First-principles data

amorphous HfO₂ with 6.7 OH/nm², reaction [C6H6N]* + HfCp2Cl2 → Cl* + [C6H6N]Hf(C5H5)2Cl (HfCp2Cl2 = dichlorobis(cyclopentadienyl)hafnium) at a full inhibitor layer of aniline (bound by aniline + OH* → C6H6N* + H2O; 4.2 per nm²), 1.19 nm² cell
functional: r2SCAN+rVV10
remark: not checked against measurements; one patch of a glass that a learned potential made
TS energy relative to separated reactants: 1.52 eV
activation barrier from the adsorbed state: 2.25 eV
ΔE_rxn (separated reactants → adsorbed products): -0.45 eV
ΔE, separated reactants → separated products: 0.63 eV

pristine ruthenium (0001) substrate, surface Ru atom (bonded to 9 Ru, and to N of the adsorbate; 0.1 Å above the adsorbate-free surface's top heavy atom; one of 3 alike) beside reacted W(NtBu)2(NMe2)2 (split into C10H24N3W (on Ru) and C2H6N (on Ru)), coverage 0.63 per nm²
functional: r2SCAN ΔSCF on r2SCAN+rVV10 geometries
remark: its lab check passed, but had no case like this; other products may be lower
Ru 3d5/2 XPS peak position on a Fermi-referenced binding-energy scale calibrated with one measured line: 279.86 eV
XPS chemical shift of Ru 3d5/2 from the substrate component: -0.13 eV
initial-state part of BE(Ru 3d5/2) − BE(substrate Ru 3d5/2): -0.08 eV
final-state contribution to the Ru 3d5/2 core-level shift relative to the substrate peak: -0.05 eV

O vacancy with 2 added H atoms near the amorphous Al₂O₃/amorphous InGaZn₄O₇ interface, 2.2 Å into the amorphous InGaZn4O7 from interface 1
functional: TASK
remark: one site in one model; shallow levels aren't counted; the passivant doesn't stay bonded at the defect; includes a wider rearrangement of the stack
equilibrium trap charge state with E_F at E_v of a-InGaZn₄O₇: 4 e
stable charge state with the Fermi level at the conduction band minimum of a-InGaZn₄O₇: 0.00 e

Sc₃MgRu₂ [P4/mmm, #123]
functional: RPBE + Boltzmann transport
remark: the same calculation in r2SCAN missed its lab check
electron-phonon resistivity at 295 K along [100]: 14.0 μΩ cm
phonon-limited electrical resistivity along c at 295 K: 10.5 μΩ cm
phonon-limited electrical resistivity at 295 K, averaged over directions: 12.6 μΩ cm

a free-standing (111) film of 4 cation layers cut from non-polar orthorhombic (Pbcn) Hf0.5Zr0.5O2, indexed on a 4.9 × 5.7 × 5.2 Å cell, Hf and Zr in alternate planes, bare
functional: PBEsol on r2SCAN+rVV10 geometries
remark: not checked against measurements
parent-crystal ΔE vs. bulk monoclinic (P21/c): 146.2 meV per cation

Cr + Ir system (two neutral atoms in free space), lowest electronic state found, relative to the separate atoms
functional: scalar-relativistic MP2
remark: not checked against measurements
two-body interaction energy at 0.9 Å separation: 226.1 eV

the reaction MoO(OH)Cl2* → MoOCl2* + OH* on Si-terminated Mo5Si3(110)
functional: harmonic transition-state theory on r2SCAN+rVV10//rev-vdW-DF2
remark: the same calculation in rev-vdW-DF2 missed its lab check on barriers; a bond is so stretched that an adsorbate may be little more than its pieces; the barrier may be far too high, as the path may not begin at the reactant's lowest pose; no saddle, as the path falls straight to the products
log10 of the rate constant of the forward reaction in s⁻¹ at 200 °C: 7.4
log10 of the rate constant of the forward reaction in s⁻¹ at 300 °C: 8.2
log10 of the rate constant of the forward reaction in s⁻¹ at 400 °C: 8.8

amorphous In-Ga-Zn oxide (In:Ga:Zn = 2:2:1), Zn atom (bonded to 5 O; 3.77 Å from the defect) at interstitial H (charge -1; as a hydroxyl; nearest metals In at 2.5 Å, In at 2.7 Å, Ga at 2.8 Å, In at 2.8 Å and In at 2.9 Å)
functional: HSE06 on r2SCAN geometries
remark: such values missed their lab check; a learned potential made the glass; metals trap two of the electrons, and in HSE06 such forms are almost never as stable as charge +1
⁶⁷Zn quadrupolar coupling constant C_Q: -30.5 MHz

elementary step *Cu(acac)2 → *Cu(acac) + *acac on the Cu(111) facet, acac: acetylacetonate
functional: optB88-vdW//rev-vdW-DF2
remark: this method puts whole depositions too far uphill
surface reaction energy ΔE, each adsorbate in its own cell: 0.02 eV

amorphous indium zinc oxide with an atomic In:Zn ratio of 1:5, Zn atom (bonded to 5 O; to 4 O without the defect; 3.23 Å from the defect) at an O vacancy (charge +2; the missing O was bonded to 3 In; nearest metals In at 2.1 Å, In at 2.3 Å, In at 2.9 Å, Zn at 2.9 Å and Zn at 3.1 Å)
functional: HSE06 on r2SCAN geometries
remark: such values missed their lab check; a learned potential made the glass; includes a lasting rearrangement of the glass
⁶⁷Zn quadrupolar coupling constant C_Q: 10.7 MHz

amorphous Hf2Si2O5N2, reaction Hf-N + H2O → Hf-OH + H-N of one molecule with one Hf-N bond, at one 2.08 Å bond picked for a low transition state and for a low product, with the attacked Hf bonded to 3 N and 2 O, and the leaving N to 1 Si and 2 Hf at angles of 97° and 117° to the bond
functional: transition-state theory on r2SCAN+rVV10
remark: not checked against measurements; a learned potential made the glass; other bonds change too; the search is unsure in glasses with a metal; the attacked bond doesn't fully break; no tunnelling or back reaction
log10 of the reaction rate per bond in s⁻¹ at 400 °C, in equilibrium with the gas at 1 bar: 10.2
log10 of the reaction rate per bond in s⁻¹ at 900 °C, in equilibrium with the gas at 1 bar: 7.9

gas-phase reaction ZrCl3(NEt2) → ZrCl3 + NEt2
functional: r2SCAN-D4//PBE0-D3(BJ)
remark: not checked against measurements
enthalpy of bond dissociation at 298 K: 357.9 kJ mol⁻¹

glassy Ga₂O₃, Ga atom (bonded to 4 O; to 5 O without the defect; 2.36 Å from the defect) at an O vacancy (charge +2; the missing O was bonded to 4 Ga; nearest metals Ga at 2.1 Å, Ga at 2.2 Å, Ga at 2.3 Å, Ga at 2.4 Å and Ga at 3.3 Å)
functional: HSE06 on r2SCAN geometries
remark: such values missed their lab check; a learned potential made the glass
⁷¹Ga C_Q: 18.6 MHz

the gas-phase reaction YCl2(OEt) → YCl2 + OEt
functional: a collision-limit estimate on ωB97M-V//PBE0-D3(BJ)
remark: not checked against measurements
upper-bound log10 k(p→∞) at 200 °C, with k in s⁻¹: -35.3
upper-bound log10 k(p→∞) at 300 °C, with k in s⁻¹: -25.8
upper-bound log10 k(p→∞) at 400 °C, with k in s⁻¹: -19.1

NH₃ adsorbed on α-quartz SiO₂(0001) with 9.7 × 10¹⁴ geminal silanols per cm², coverage 0.70 per nm², intact
functional: RPA@PBEsol//r2SCAN+rVV10
remark: the same calculation in CCSD(T)-corrected RPA+rSE missed its lab check
adsorbate binding energy E_b (more negative = stronger binding): -0.43 eV

C [Fd-3m], Br migration by the interstitial mechanism, path: the lowest for long-range travel, charge -1
functional: PBEsol
remark: depends on the cell's size
E_mig: 5.53 eV

gas-phase dissociative ionization e⁻ + SiCl3(OMe) → SiCl3 + OCH3⁺ (rearranged) + 2 e⁻
functional: ωB97M-V//ωB97X-D3(BJ)
remark: not checked against measurements
reaction threshold energy from thermochemistry at 0 K: 12.20 eV

freestanding anatase (I41/amd) TiO₂ (101) slab with 6 cation layers, 2×1 cell, bare
functional: r2SCAN+rVV10
remark: not checked against measurements
effective CN in cation plane 1, numbered from the surface inward and averaged over both faces: 5.1
effective CN in cation plane 2, numbered from the surface inward and averaged over both faces: 5.9
effective CN in cation plane 3, numbered from the surface inward and averaged over both faces: 5.9

AlN, Fe(Al), charge +1, 4 unpaired electrons, no free-carrier scattering, averaged over directions
functional: HSE06 (partly with r2SCAN force constants) + T-matrix and Boltzmann transport
remark: the same calculation in r2SCAN missed its lab check on dopants that give free carriers; the defect's scattering is probably a little low; leaves out scattering by the defect's spin or reorientation
defect concentration for a 10% reduction in lattice thermal conductivity at room temperature: 6e+18 cm⁻³
defect concentration for a 50% reduction in lattice thermal conductivity at room temperature: 8.6e+19 cm⁻³

amorphous indium gallium zinc oxide with an atomic ratio of In:Ga:Zn = 3:1:2, In atom (bonded to 5 O; 3.17 Å from the defect) at an O vacancy (charge +2; the missing O was bonded to 2 In and 2 Zn; nearest metals Zn at 2.1 Å, In at 2.4 Å, In at 2.5 Å, Zn at 2.5 Å and In at 3.2 Å)
functional: r2SCAN
remark: not checked against measurements; a learned potential made the glass; without the cell's charged background, about 0.2 eV higher per unit of positive charge; with the core hole its sign may differ
initial-state In 1s core-level binding energy shift relative to the In average in the defect-free film: 0.48 eV
defect-induced initial-state shift in the In 1s binding energy of the same atom: 0.23 eV

gaseous SnO(OH), name: hydroxooxotin
functional: binary-encounter-Bethe (BEB) theory on Hartree-Fock orbitals with an ωB97M-V threshold
remark: not checked against measurements
total EI cross section (100 eV): 6.42 Å²
total EI cross section (200 eV): 5.25 Å²
total EI cross section (500 eV): 3.17 Å²
total EI cross section (1000 eV): 1.94 Å²

gas-phase dipolar dissociation e⁻ + SiO → Si⁺ + O⁻ + e⁻
functional: ωB97M-V//ωB97X-D3(BJ)
remark: not checked against measurements
reaction threshold energy from thermochemistry at 0 K: 14.68 eV

Si₂ON₂ [Cmc2₁, #36], Ruᵢ
functional: HSE06
remark: a lower state may be missing; less sure for a partly filled d or f shell; the host's gap may be too narrow; this method missed its lab check
trap level E_t − E_v (-/2-): 4.33 eV
trap depth E_c − E_t (-/2-): 2.27 eV

Nb at the Σ11 (332) symmetric tilt grain boundary about [11̄0] in bcc Mo, one solute atom per 0.93 nm²
functional: RPBE
remark: only its sign in r2SCAN was checked against measurements
Rice-Wang change in work of separation per solute atom, solute left in its as-cleaved position (negative if embrittling): 0.14 eV